- Tl₂Cu₃FeSe₄ (P4₂/mcm, tetragonal): r2SCAN+rVV10 volume 21.2 Å3/atom
- Mn2Cu5GaAs2 (I4/mmm): r2SCAN+rVV10 volume 13.5 Å3/atom
- ScMnGe (P6̄2m, hexagonal): r2SCAN formation energy per atom -0.68 eV/atom
- Ir₂ZnSn₂ (P3̄m1, trigonal): r2SCAN shear modulus G 58 GPa, Young's modulus of elasticity 155 GPa
- KSbTe2 (R-3m): r2SCAN volume 35.9 Å3/atom
- HfB₂ (R3̄m, rhombohedral): PBE computed bandgap energy 0.00 eV; vs measured: HfB2 (phase not stated): band gap = 0 eV (metallic, no gap)
- KLaAlF₇ (P2₁, monoclinic): r2SCANh computed smallest valence-to-conduction band separation at the same k-point 8.79 eV, mass density 4.04 g/cm3
- Cu₃MgBr₅ (P1, triclinic): r2SCAN+rVV10 shear modulus G 10 GPa, Young's modulus of elasticity 27 GPa